CrB-type YGe | r²SCAN | resistivity at 300 K 28.2 μΩ cm [measured: resistivity = 79 μΩ cm (298 K)]
Pb2BiAuS4 (Cm) | rev-vdW-DF2 | formation energy -0.40 eV/atom
W6VO12 (R-3, no. 148) | r²SCAN | volume 11.8 Å³/atom
TlNbI3Br2Cl (Cc), (101) surface | r2SCAN+rVV10 | surface energy 0.17 J/m2